Simulation summary

Formula; Method; Barrier to non-radiative hole capture [eV]
Hg center in Al6Ga30N36; HSE06 configuration-coordinate curves (equal parabolas), with PBE+U band edges corrected to HSE06; 0.752